Simulation summary

When Mn₂B (dimanganese boride) in I4/mcm (+1.5% uniaxial strain along [100]) is calculated with AM05, the N(E) within ~0.2 eV of EF is 0.797 states/eV per atom.